DFT results

D022 titanium trialuminide | r2SCAN, from the Fermi surface | direction-averaged plasma frequency: 4.41 eV
Co2MnGe(110) slab in Fm-3m, cubic | r2SCAN | γ_surf: 2.1 J/m2